| Crystal | Symmetry | Theory | Calculated onset above band gap [eV] | Onset of direct absorption at 10 per μm [eV] | Direct absorption at 589 nm [per μm] | Efficiency of an ideal solar cell 0.5 μm thick by direct absorption [%] |
|---|---|---|---|---|---|---|
| TlSrTeBr | R3m | r²SCAN+rVV10 shifted to the HSE06 gap | 0.25 | 3.44 | 0.00 | 5.7 |
| Tl₂NiHfO₆ | R3 | r²SCAN+U shifted to the HSE06 gap | 0.39 | 3.09 | 0.57 | 15.2 |
| KMgBi | P4/nmm | r²SCAN+rVV10 shifted to the HSE06 gap | 0.08 | 2.23 | 7.2 | 28.6 |
| YbHAt | P4/nmm | r²SCAN shifted to the HSE06 gap + SOC | 0.15 | 2.25 | 3.1 | 19.9 |
| Ac₃Ta₂N₅S₂ | I4/mmm | r²SCAN shifted to the HSE06 gap | 0.23 | 2.08 | 10 | 25.6 |
| NpSeI | Pmmn | r²SCAN+rVV10 shifted to the HSE06 gap | 0.08 | 2.43 | 0.00 | 15.3 |
| V2O3F | Amm2 | r²SCAN+U shifted to the HSE06 gap | 0.08 | 2.27 | 0.00 | 17.8 |
| BiSb3Te6 | Cm | r²SCAN+rVV10 shifted to the HSE06 gap | 0.20 | 1.02 | 120 | 14.1 |
| Rb₂Y₄Cu₄S₉ | C2/m | r²SCAN shifted to the HSE06 gap | 1.07 | 3.35 | 0.29 | 8.3 |
| MgCdSe2 | P-4m2 | r²SCAN+rVV10 shifted to the HSE06 gap | 0.04 | 3.68 | 0.00 | 11.6 |
| GeTe | Pmmn | r²SCAN+rVV10 shifted to the HSE06 gap | 0.07 | 0.91 | 170 | 14.7 |
| K₃AuSn₄ | Pmmn | r²SCAN shifted to the HSE06 gap | 0.10 | 1.23 | 26 | 24.2 |